Calculated properties

According to RPBE//r2SCAN+rVV10, the reaction ZrCl2* + F* + HCl(g) → ZrCl3* + HF(g) at a top Zr atom (originally bonded to 6 F) on β-ZrF4(-111) slab (1.80 nm² supercell) (remark: not checked against measurements; a state may be metastable) has a reaction energy of the ligand's uptake of 0.62 eV.